DFT results

| crystal | symmetry | system | method | result |
|---|---|---|---|---|
| Sr-Cd-In compound Sr2CdIn3 | Cm, monoclinic | - | r²SCAN | ρ(300 K) 37 μΩ-cm |
| Ta-W-Ru compound Ta2WRu2 | I4mm, tetragonal | keeping the Ta2WMo2 lattice | GGA-PBEsol | density of electronic states g(E) within roughly 0.2 eV on either side of the Fermi level 1.517 states/eV per atom; polarization-averaged intraband plasma energy 4.173 eV; in-plane Drude plasma frequency 4.329 eV; free-carrier plasma energy in the c direction 3.843 eV; orientationally averaged ρλ figure of merit 8.219 10⁻¹⁶ Ω m²; in-plane ρλ product 7.662 10⁻¹⁶ Ω m² |
| ordered Hg0.5Zn0.5Se0.75Te0.25 | Cm, monoclinic | - | PET-OMAD-S (machine-learned potential) | lowest optical phonon frequency at Γ (imaginary shown as negative) 19.63 cm-1 |
| Ba2Zn2SiGe | P-6m2 | - | PBEsol+D3 | density of electronic states g(E) within roughly 0.2 eV on either side of the Fermi level 0.338 states/eV per atom |